Calculated properties

We ran harmonic transition-state theory on RPBE//rev-vdW-DF2 on the conversion of one adsorbed Si2H6 to 2 adsorbed SiH3 species on the molybdenum (321) surface precovered by (CH3)3CN at an areal density of 3.0 per nm² (supercell area of 1.67 nm²) (remark: the layer has a lower arrangement that the search missed; the layer rearranges into a higher form than its reference, and a lower one may exist; the search may have missed a lower arrangement of the layer; the path may rise further; only an estimate, as no saddle converged; may be too fast, as any rise to the separated fragments isn't counted; further bonds break past the saddle) and found that its log10 of the backward rate constant in s⁻¹ (300 °C, per site at unit coverages) is -20.0. When interstitial S in the core of the full 60° dislocation of Si in Fd-3m, #227 (Burgers vector 1/2⟨110⟩, line along ⟨110⟩, glide plane (111), core structure: glide set, with a 5/7 ring and its core atoms paired along the line, one defect per 15.4 Å of line) is calculated with DFT-r2SCAN (remark: this method missed its lab check; the clean dislocation would itself be charged), the binding energy to the dislocation (positive if they attract, charge 0) is 2.73 eV. When Al_Ti–Mg_Ti in rutile TiO2 (charge 0, spin 1/2, about C1 symmetry, nucleus: Ti with 6 O at 1.80 to 2.11 Å, 3.93 Å from the atom with the most spin) is calculated with DD-PBE0 on HSE06 geometries (remark: a lower, rearranged state exists; the sign means little, as η is near 1), the quadrupole coupling eQVzz/h of ⁴⁷Ti is -19.2 MHz. When Cl on C's site next to interstitial H in 4H-SiC in P63mc (on the hexagonal site of C, net spin 1 μB at charge +1 and 0 μB at charge 0, in a metastable form at charge +1) is calculated with DFT-r2SCAN (remark: depends on the cell's size; such barriers missed their lab check, and real ones can be far lower), the classical capture barrier from the configuration-coordinate curves (electron capture at charge +1) is 0.06 eV, the Marcus capture barrier (electron capture at charge +1) is 0.01 eV and the Marcus capture barrier (hole capture at charge 0) is 2.20 eV. We ran r2SCAN with a full core hole on the mean spectrum of 8 random O atoms in amorphous In-Ga-Zn oxide (In:Ga:Zn = 2:2:1) (defect-free, quenched sample 8, 1 eV broadening, energy scale calibrated to ZnO's measured peak) (remark: such values missed their lab check; a learned potential made the glass) and found that its onset of the O K-edge absorption (where the cross-section reaches 0.25 Mb) is 532.09 eV, its centroid of the O K-edge absorption (over 528 to 548 eV) is 538.55 eV, its peak energy of the O K-edge absorption (1st of 2 peaks) is 534.0 eV and its peak energy of the O K-edge absorption (2nd of 2 peaks) is 538.2 eV. When an In atom (bonded to 7 O at 2.07 to 2.50 Å) in amorphous In-Ga-Zn-O (In:Ga:Zn = 1:4:1) (defect-free, melt-quenched sample 5) is calculated with r2SCAN with semicore states (remark: such values missed their lab check, which had only other elements; a learned potential made the glass), the quadrupole coupling C_Q of ¹¹⁵In is 182 MHz. We ran r2SCAN+rVV10 on the reaction Al(CF3COO)* + F* + CF3COOH(g) → Al(CF3COO)2* + HF(g) at a top Al atom (originally bonded to 3 F and 3 O) on fluorinated α-Al2O3(0001) with 10.2 F/nm² (with surface reconstruction, 1.37 nm² surface cell) (remark: not checked against measurements; the surface has many rebuilt forms, and lower ones may exist) and found that its reaction energy of the ligand's uptake is -0.26 eV. When the reaction O(surface) + F2(g) → 2 F(surface) + 1/2 O2(g) on initially bare m-WO3(001) at an oxygen replacement density of 3.7 nm⁻², with 2 F taking the place of each O (1.08 nm² supercell) is calculated with r2SCAN+rVV10 (remark: not checked against measurements; a rebuilt layer, which a real surface needn't reach), the mean reaction energy (from zero up to this coverage) is -4.16 eV. We ran r2SCAN-D4/SMD//B3LYP-D4 on the aqueous cleavage of the Si-O bond of Si(OH)2F-OH by F⁻ with NH4⁺ (microsolvated by 3 additional H2O, c(preassociated etchant) = 1 mol/L, associative path) (remark: this method missed its lab check) and found that its Gibbs energy barrier at 25 °C (largest rise from the reactants or any minimum reached first) is 46.6 kJ/mol and its log10 of the Eyring rate per bond in s⁻¹ (25 °C, 1 mol/L of preassociated etchant) is 4.6. We ran DFT-r2SCAN on interstitial H (charge +1) in low-density amorphous InGaZnO4 (5.24 g/cm³) (remark: not checked against measurements; a learned potential made the glass; without the cell's charged background, about 0.2 eV higher per unit of positive charge; with the core hole its sign may differ; some sites aren't minima in HSE06; some sites include a lasting rearrangement of the glass) and found that its initial-state O 1s binding-energy shift (averaged over the O other than a hydroxyl's within 4 Å of the defect, relative to the same atoms without it, mean over 36 sites) is 0.12 eV, its initial-state O 1s binding-energy shift (averaged over the O other than a hydroxyl's within 4 Å of the defect, relative to the same atoms without it, lowest of 36 sites) is -0.07 eV and its initial-state O 1s binding-energy shift (averaged over the O other than a hydroxyl's within 4 Å of the defect, relative to the same atoms without it, highest of 36 sites) is 0.23 eV. When hydrogen on the oxygen site in an amorphous HfO2/amorphous SiO2 stack between TiN(001) electrodes with 1.7 excess oxygen atoms per nm² (10.9 Å from the electrode's outer plane at interface 1 (with the amorphous HfO2) and 1.3 Å from the boundary between the oxides, in the amorphous HfO2, at a site bonded to 3 Hf, 8.6×10¹³ per cm²) is calculated with LAK (remark: one site in one model; includes a wider rearrangement of the stack; a lone defect's would differ; not checked against measurements), the formation energy at the electrode's Fermi level (against H2 molecules and O2 molecules) is 5.91 eV. When the P_O defect in monoclinic HfO2 (P displaced from the 3-coordinated O site on relaxation, net charge -1, orientation average, excluding phonon scattering by free carriers) is calculated with HSE06 (partly with r2SCAN force constants) + T-matrix and Boltzmann transport (remark: the same calculation in r2SCAN missed its lab check on dopants that give free carriers; the defect's scattering is probably a little low; the host's anharmonic force constants fit less well than usual), the lattice thermal conductivity at 300 K (1e17 defects/cm³) is 13.1 W/(m K), the lattice thermal conductivity at 300 K (1e18 defects/cm³) is 13.0 W/(m K), the lattice thermal conductivity at 300 K (1e19 defects/cm³) is 12.6 W/(m K), the lattice thermal conductivity at 300 K (1e20 defects/cm³) is 10.0 W/(m K) and the lattice thermal conductivity at 300 K (1e21 defects/cm³) is 5.13 W/(m K). When B_Si–V_O in HfSiO4 in I41/amd, #141 (charge +2, spin 1/2, about Cs symmetry, nucleus: Hf with 8 O at 2.10 to 2.26 Å, 4.15 Å from the atom with the most spin, mean of 2 alike) is calculated with DFT-HSE06 (remark: the isotropic part lacks core polarization), the principal ¹⁷⁷Hf hyperfine value (smallest in size) is -1.65 MHz, the principal ¹⁷⁷Hf hyperfine value (middle in size) is -1.71 MHz and the principal ¹⁷⁷Hf hyperfine value (largest in size) is -1.89 MHz. We ran DD-r2SCAN on the C_O defect in hexagonal La2O3 (net spin moment: 2 μB for charge 0, 1 μB for charge -1) (remark: such values missed their lab check) and found that its emission width at 0 K (electron capture at charge 0) is 0.42 eV. We ran r2SCAN+rVV10 on an O dangling bond (backed by one Al) with added H near the interface of amorphous Al2O3 on monolayer MoS2 (0.3 Å into the amorphous Al2O3 from interface 2) (remark: one site in one model; a nearby site is lower; a lower state of another sort isn't counted; includes a wider rearrangement of the stack; a lower structure may be missing; not checked against measurements) and found that its binding energy (positive if bound) relative to a free H atom (Fermi level at the CBM of monolayer MoS2) is 4.11 eV. When a Ga atom (bonded to 4 O and 1 H; to 4 O without the defect; 1.83 Å from the defect) at an O vacancy with one H 2.6 Å away (charge -1; as H on metal; the missing O was bonded to 1 Ga and 3 Zn; the metals nearest to the vacant site are Ga at 1.5 Å, Zn at 1.7 Å, Zn at 1.8 Å, Zn at 3.0 Å and Ga at 3.3 Å) in amorphous In-Ga-Zn oxide (In:Ga:Zn = 1:3:2) is calculated with HSE06 on r2SCAN geometries (remark: such values missed their lab check; a learned potential made the glass; metals trap two of the electrons, and in HSE06 such forms are almost never as stable as charge +1), the quadrupole coupling C_Q of ⁷¹Ga is -34.0 MHz. We ran r2SCAN with semicore states on an O atom (bonded to 3 In and 1 Ga at 1.95 to 2.26 Å) in amorphous In-Ga-Zn-O (In:Ga:Zn = 2:1:1) (defect-free, melt-quenched sample 8) (remark: such values missed their lab check; a learned potential made the glass; the sign means little, as η is near 1) and found that its quadrupole coupling C_Q of ¹⁷O is 1.91 MHz. We ran rev-vdW-DF2 on the band of the N-C stretch of CH2 bonded to C and N (mixed with the rock of CH3 bonded to N; the higher in wavenumber of 2 such; one mode per cell) at the reacting site after the step Ge-H* + Hf(NEtMe)4 → Ge-Hf(NEtMe)3* + HNEtMe on dimerized Ge(100) slab (2×1 reconstruction, one terminal H per dimer atom) (1.3 nm² surface cell) (remark: the product may have lower forms) and found that its mean length of the stretching bonds is 1.452 Å. We ran optB86b-vdW on a WSSe homobilayer with atomic sequence S-W-Se-Se-W-S from the bottom, on the sliding pathway from AbA BcB to AbA CaC (under a normal load of 1 GPa, stacking sequence read from the bottom, uppercase = anion) (remark: not checked against measurements) and found that its lattice constant (fixed at the lone layer's) is 3.232 Å, its change in the electrostatic potential step (vacuum above minus below) is 98.1 mV, its switchable 2D polarization (half the magnitude of the change in the vertical dipole per area) is 0.434 pC/m, its 2D elastic constant C11 of one layer is 138.3 N/m and its 2D elastic constant C12 of one layer is 26.7 N/m. When aqueous SiF3-OAl(OH)3⁻ (prior to attack on the bond marked by the dash) is calculated with B3LYP-D4/C-PCM (remark: continuum solvation is poor at so high a charge), the Si-O distance (bond to the leaving group) is 1.558 Å. We ran r2SCAN with a full core hole on an O atom (neighbours In at 2.05 Å (which has 5 O), In at 2.06 Å (5 O), In at 2.28 Å (6 O)) in amorphous In-Ga-Zn oxide (In:Ga:Zn = 3:1:1) (defect-free, quenched sample 5, 1 eV broadening, energy scale calibrated to ZnO's measured peak) (remark: such values missed their lab check; a learned potential made the glass) and found that its onset of the O K-edge absorption (where the cross-section reaches 0.25 Mb) is 531.10 eV, its centroid of the O K-edge absorption (over 528 to 548 eV) is 538.44 eV, its peak energy of the O K-edge absorption (1st of 3 peaks) is 533.2 eV, its peak energy of the O K-edge absorption (2nd of 3 peaks) is 537.8 eV and its peak energy of the O K-edge absorption (3rd of 3 peaks) is 547.2 eV. We ran ωB97X-D3(BJ) on gaseous Pt(CO)3(SMe2)⁻ (doublet, in loosely held pieces, anion of: tricarbonyl(dimethyl sulfide)platinum) and found that its shortest Pt-C distance is 1.905 Å and its Pt-S distance is 5.025 Å. When the etch step (*CH2)SiF(CH3)2 + H2O(g) → *CH3 + SiF(CH3)2(OH)(g) (H2O breaking the last Si-C back bond) on α-cristobalite SiO2(101) with 4.9 single silanols per nm² (1.63 nm² cell) is calculated with transition-state theory on HSE06-D3(BJ)//r2SCAN+rVV10 with a ωB97M-V cluster correction (remark: r2SCAN+rVV10 missed its lab check on barriers), the log10 of the rate of crossing the barrier in s⁻¹ (from the gas at 1 Torr, per free site, 25 °C) is -26.4, the log10 of the rate of crossing the barrier in s⁻¹ (from the gas at 1 Torr, per free site, 250 °C) is -14.1, the log10 of the rate of crossing the barrier in s⁻¹ (from the gas at 1 Torr, per free site, 600 °C) is -7.4, the log10 of the rate constant of crossing the barrier in s⁻¹ (from the adsorbed state, 25 °C) is -25.0, the log10 of the rate constant of crossing the barrier in s⁻¹ (from the adsorbed state, 250 °C) is -8.7 and the log10 of the rate constant of crossing the barrier in s⁻¹ (from the adsorbed state, 600 °C) is -0.1. When gaseous InHBr2 (name: dibromohydridoindium) is calculated with binary-encounter-Bethe (BEB) theory on G0W0 levels//ωB97X-D3(BJ) (remark: not checked against measurements), the total electron-impact ionization cross section at 100 eV is 12.3 Å², the total electron-impact ionization cross section at 200 eV is 9.51 Å², the total electron-impact ionization cross section at 500 eV is 5.56 Å² and the total electron-impact ionization cross section at 1000 eV is 3.38 Å².